Computed values

MACE-MPA-0 (machine-learned potential) run on Pt4Ni4Ge3V5 (Pm) finished: VRH shear modulus G = 44.61 GPa, modulus of elasticity (Hill average) = 122.8 GPa, Poisson's ratio from the Hill-averaged bulk and shear moduli = 0.376, aggregate compressional wave velocity VP = 4.448 km/s, polycrystalline shear wave velocity = 1.981 km/s, θD from elastic constants = 278.9 K
PET-OMat-S (machine-learned potential) run on trigonal ordered Hf0.5Zr0.5N (P3m1) finished: VRH shear modulus G = 133.2 GPa, modulus of elasticity (Hill average) = 337.8 GPa, frequency of the highest optical mode at Γ in the computed cell = 513.8 cm-1, energy relative to the P-3m1 ordering = -5.259 meV per atom, Poisson's ratio from the Hill-averaged bulk and shear moduli = 0.268, aggregate compressional wave velocity VP = 6.362 km/s
PET-OMat-S+D3(BJ) (machine-learned potential) run on monoclinic Bi6 S2 Se3 Te4 (Cm) finished: VRH shear modulus G = 16.84 GPa, modulus of elasticity (Hill average) = 43.38 GPa
PET-OMat-S+D3(BJ) (machine-learned potential) run on SnZrS2Se2 (P-3m1) finished: VRH shear modulus G = 24.10 GPa, modulus of elasticity (Hill average) = 59.32 GPa, C11 = 112.8 GPa, C12 = 29.60 GPa, C13 = 13.90 GPa, C33 = 38.88 GPa